Computed values

Task: estimate the transition-state theory on rev-vdW-DF2//r²SCAN+rVV10 result for the reaction HfCl4 → HfCl3* + Cl* at a full inhibitor layer of 1,3-diisopropylimidazol-2-ylidene (bound by IiPr → IiPr*; 1.3 per nm²) on clean Cu(111) surface (1.48 nm² cell, gas at 10 Pa) (remark: not checked against measurements; from a constrained structure, not a true saddle; the top may be a constrained point on the way into the layer; with estimated vibrations).
Answer: Arrhenius activation energy Ea with the adsorbed state as initial state, T = 250 °C 0.39 eV, log k (base 10, k in s⁻¹) for the surface reaction from the adsorbed state at 250 °C 8.3, log10 of the reverse rate constant in s⁻¹ at 250 °C 6.3 and log10 of the gross forward rate per site in s⁻¹ at 250 °C, not corrected for the reverse reaction -0.7